Within r²SCAN, Zr3NiSi3 (C2/m) is found to have an atomic volume of 16.5 Å³ per atom. Within r²SCAN, W3PaRb2O12 (R-3m, rhombohedral) is found to have a protactinium 6d density of states at the Fermi energy per eV per protactinium atom of 0.042, a protactinium 5f density of states at the Fermi energy per eV per protactinium atom of 0.76, a tungsten 5d density of states at the Fermi energy per eV per tungsten atom of 1.37 and an oxygen 2p density of states at the Fermi energy per eV per oxygen atom of 0.096. Within r²SCAN, Cr5Te6Se2 (C2/m, monoclinic) is found to have a DOS at the Fermi level of 0.30 per eV per atom. Within r²SCAN, Y5GaSi2 (I4/mcm) is found to have a DOS at the Fermi level of 0.53 per eV per atom. Within r²SCAN+rVV10, Bi6Sr4Se13 (P2_1/m, monoclinic) is found to have a Bi 6s orbital occupancy per atom of 2.0, a bismuth 6s band centre (filled states only, valence band top at zero) of -10.43 eV, a Bi 6p orbital occupancy per atom of 2.3, a Se 4p orbital occupancy per atom of 4.8 and a selenium 4p band centre (filled states only, valence band top at zero) of -2.23 eV. Within r²SCAN, Zn5MgCa12 (Immm, orthorhombic) is found to have a Zn 3d orbital occupancy per atom of 10 and an occupied Zn 3d band centre relative to E_F of -7.28 eV. Within r²SCAN, KRb2IF6 (P-1, triclinic) is found to have a CBM effective mass of 3.10 m₀. MgMnP (P4/nmm) was studied in r²SCAN, where its Re(ε) at 633 nm equals 7.7 and its dielectric loss factor ε″ at 633 nm wavelength equals 15.